Relaxed structures from a DFT study of Zr on Al's site at the 1/2⟨110⟩ edge dislocation in Al (Fm-3m)

They can include metastable forms and reference structures, such as a clean host or a free molecule. Learned potentials proposed many of the starting structures, and made any amorphous part.

The defect in the perfect supercell (Al287Zr), relaxed in PBEsol with the first 48 atoms held:
288
Lattice="22.7141 0 0 11.357 20.8642 0 0 0 9.8355" pbc="T T T"
Al 5.679 6.955 0
Al 8.518 6.955 0
Al 11.357 6.955 0
Al 14.196 6.955 0
Al 9.937 2.318 0.82
Al 18.455 9.273 0.82
Al 21.294 9.273 0.82
Al 24.134 9.273 0.82
Al 21.294 16.228 0.82
Al 8.518 4.637 1.639
Al 11.357 4.637 1.639
Al 19.875 11.591 1.639
Al 22.714 11.591 1.639
Al 9.937 0 2.459
Al 7.098 6.955 2.459
Al 9.937 6.955 2.459
Al 12.777 6.955 2.459
Al 21.294 13.91 2.459
Al 17.036 9.273 3.279
Al 19.875 9.273 3.279
Al 22.714 9.273 3.279
Al 25.553 9.273 3.279
Al 9.937 4.637 4.098
Al 21.294 11.591 4.098
Al 5.679 6.955 4.918
Al 8.518 6.955 4.918
Al 11.357 6.955 4.918
Al 14.196 6.955 4.918
Al 9.937 2.318 5.737
Al 18.455 9.273 5.737
Al 21.294 9.273 5.737
Al 24.134 9.273 5.737
Al 21.294 16.228 5.737
Al 8.518 4.637 6.557
Al 11.357 4.637 6.557
Al 19.875 11.591 6.557
Al 22.714 11.591 6.557
Al 9.937 0 7.377
Al 7.098 6.955 7.377
Al 9.937 6.955 7.377
Al 12.777 6.955 7.377
Al 21.294 13.91 7.377
Al 17.036 9.273 8.196
Al 19.875 9.273 8.196
Al 22.714 9.273 8.196
Al 25.553 9.273 8.196
Al 9.937 4.637 9.016
Al 21.294 11.591 9.016
Al 0.011 0.021 0.021
Al 8.518 0.001 0
Al 11.355 0.003 0.003
Al 14.188 0.002 0
Al 19.861 0.027 0.018
Al 17.036 6.957 0.002
Al 19.878 6.956 0.002
Al 22.714 6.954 0
Al 8.507 13.904 -0.001
Al 14.212 13.897 0.002
Al 25.545 13.906 0.001
Al 28.376 13.897 0.004
Al 1.424 2.325 0.828
Al 4.261 2.321 0.821
Al 7.098 2.317 0.821
Al 12.773 2.317 0.822
Al 15.614 2.319 0.823
Al 18.451 2.329 0.827
Al 21.296 2.321 0.84
Al 7.098 9.268 0.823
Al 9.936 9.275 0.818
Al 12.775 9.269 0.821
Al 15.616 9.272 0.82
Al 26.973 9.271 0.819
Al 9.938 16.196 0.826
Al 12.798 16.213 0.827
Al 15.631 16.217 0.824
Al 18.461 16.232 0.818
Al 24.129 16.231 0.82
Al 26.955 16.215 0.825
Al 29.79 16.208 0.824
Al 2.841 4.64 1.642
Al 5.681 4.638 1.64
Al 14.192 4.639 1.638
Al 17.034 4.641 1.642
Al 19.875 4.64 1.643
Al 22.714 4.638 1.643
Al 8.518 11.586 1.633
Al 11.357 11.586 1.636
Al 14.199 11.584 1.641
Al 17.04 11.586 1.641
Al 25.549 11.586 1.64
Al 28.389 11.582 1.64
Al 14.204 18.532 1.639
Al 17.039 18.544 1.635
Al 19.875 18.547 1.641
Al 22.711 18.547 1.641
Al 25.548 18.548 1.639
Al 28.383 18.535 1.639
Al 11.375 18.548 1.663
Al 31.214 18.546 1.67
Al 9.937 13.889 2.448
Al 1.415 0.005 2.469
Al 12.776 0.001 2.46
Al 15.62 -0.002 2.453
Al 18.461 0.009 2.47
Al 21.298 0.016 2.495
Al 4.26 6.956 2.461
Al 15.616 6.955 2.461
Al 18.458 6.958 2.461
Al 21.294 6.958 2.459
Al 24.135 6.958 2.459
Al 12.788 13.893 2.457
Al 15.629 13.897 2.462
Al 18.463 13.908 2.46
Al 24.126 13.909 2.461
Al 26.959 13.899 2.464
Al 29.796 13.892 2.458
Al 15.611 20.86 2.452
Al 18.453 20.861 2.456
Al 2.845 2.325 3.278
Al 5.681 2.32 3.276
Al 8.521 2.315 3.279
Al 11.353 2.318 3.276
Al 14.189 2.319 3.275
Al 17.029 2.326 3.275
Al 19.875 2.332 3.296
Al 22.715 2.335 3.301
Al 5.678 9.27 3.277
Al 8.517 9.271 3.28
Al 11.357 9.271 3.279
Al 14.197 9.269 3.279
Al 11.37 16.208 3.256
Al 14.212 16.217 3.284
Al 17.041 16.224 3.281
Al 19.877 16.23 3.277
Al 22.711 16.226 3.28
Al 25.549 16.225 3.281
Al 28.378 16.218 3.287
Al 31.219 16.206 3.261
Al 4.262 4.642 4.098
Al 7.1 4.635 4.099
Al 12.773 4.637 4.097
Al 15.613 4.644 4.097
Al 18.457 4.641 4.099
Al 21.296 4.645 4.102
Al 24.135 4.643 4.1
Al 7.096 11.585 4.096
Al 9.936 11.583 4.094
Al 12.775 11.586 4.098
Al 15.619 11.584 4.099
Al 18.458 11.592 4.099
Al 24.131 11.594 4.097
Al 26.97 11.586 4.099
Al 12.791 18.545 4.094
Al 15.62 18.542 4.096
Al 18.459 18.547 4.098
Al 21.294 18.546 4.098
Al 24.129 18.545 4.099
Al 29.797 18.547 4.102
Al 32.651 18.546 4.098
Al 26.968 18.55 4.1
Al 0.012 0.022 4.936
Al 2.854 0.01 4.909
Al 5.683 0.003 4.916
Al 8.52 0.002 4.917
Al 14.19 0.004 4.915
Al 17.02 0.011 4.912
Al 19.861 0.02 4.941
Al 17.035 6.959 4.917
Al 19.875 6.957 4.918
Al 22.715 6.957 4.916
Al 25.554 6.958 4.919
Al 8.517 13.893 4.895
Al 11.357 13.896 4.901
Al 14.202 13.902 4.921
Al 17.042 13.909 4.921
Al 19.878 13.91 4.921
Al 22.711 13.913 4.917
Al 25.55 13.908 4.92
Al 28.387 13.903 4.919
Al 22.711 20.862 4.919
Al 1.436 2.336 5.739
Al 4.272 2.329 5.733
Al 7.105 2.319 5.736
Al 12.768 2.32 5.736
Al 15.602 2.331 5.735
Al 18.443 2.335 5.74
Al 21.294 2.339 5.749
Al 7.097 9.27 5.738
Al 9.938 9.27 5.738
Al 12.774 9.27 5.735
Al 15.616 9.273 5.735
Al 26.972 9.272 5.736
Al 9.934 16.211 5.701
Al 12.77 16.219 5.726
Al 15.611 16.23 5.743
Al 18.455 16.227 5.737
Al 24.135 16.232 5.741
Al 26.978 16.232 5.744
Al 29.817 16.223 5.727
Al 11.374 18.546 6.527
Al 31.214 18.545 6.534
Al 2.843 4.645 6.556
Al 5.682 4.642 6.556
Al 14.191 4.642 6.555
Al 17.033 4.644 6.555
Al 19.875 4.642 6.561
Al 22.714 4.642 6.563
Al 8.518 11.591 6.554
Al 11.357 11.588 6.553
Al 14.198 11.587 6.555
Al 17.039 11.589 6.558
Al 25.551 11.59 6.556
Al 28.391 11.588 6.554
Al 17.04 18.544 6.557
Al 19.877 18.545 6.556
Al 22.713 18.545 6.556
Al 25.549 18.549 6.561
Al 14.205 18.557 6.558
Al 28.384 18.561 6.557
Al 1.44 0.02 7.373
Al 4.276 0.013 7.371
Al 15.6 0.011 7.372
Al 18.433 0.015 7.37
Al 21.293 0.032 7.37
Al 4.258 6.956 7.378
Al 15.616 6.956 7.376
Al 18.456 6.959 7.375
Al 21.296 6.953 7.378
Al 24.133 6.96 7.373
Al 9.935 13.907 7.357
Al 12.78 13.899 7.37
Al 15.617 13.909 7.373
Al 18.458 13.911 7.374
Al 24.133 13.911 7.376
Al 26.971 13.907 7.376
Al 29.807 13.903 7.368
Al 18.459 20.861 7.377
Al 24.127 20.861 7.378
Al 2.855 2.331 8.193
Al 5.686 2.321 8.195
Al 8.518 2.319 8.197
Al 11.354 2.317 8.198
Al 14.189 2.324 8.199
Al 17.019 2.331 8.194
Al 19.863 2.324 8.197
Al 22.724 2.324 8.197
Al 5.679 9.271 8.198
Al 8.518 9.274 8.196
Al 11.353 9.272 8.194
Al 14.196 9.271 8.195
Al 11.37 16.201 8.178
Al 14.204 16.221 8.2
Al 17.043 16.226 8.196
Al 19.877 16.225 8.194
Al 22.713 16.227 8.196
Al 25.547 16.229 8.2
Al 28.387 16.222 8.201
Al 31.22 16.206 8.175
Al 4.262 4.639 9.018
Al 7.099 4.638 9.018
Al 12.775 4.637 9.017
Al 15.612 4.641 9.017
Al 18.454 4.639 9.021
Al 21.294 4.629 9.022
Al 24.134 4.637 9.018
Al 7.097 11.591 9.014
Al 9.937 11.599 9.01
Al 12.778 11.589 9.011
Al 15.619 11.587 9.015
Al 18.456 11.591 9.015
Al 24.132 11.59 9.014
Al 26.969 11.588 9.014
Al 12.809 18.546 9.022
Al 15.631 18.546 9.016
Al 18.462 18.545 9.014
Al 21.294 18.546 9.016
Al 24.127 18.547 9.018
Al 26.957 18.546 9.016
Al 29.779 18.546 9.01
Zr 32.651 18.546 9.016
Al 2.845 0.006 9.831
Al 5.684 -0.001 9.831
Al 17.027 0.007 9.832
Al 25.553 6.957 9.834
Al 11.368 13.904 9.834
Al 17.042 13.904 9.833
Al 19.877 13.911 9.834
Al 22.713 13.909 9.834
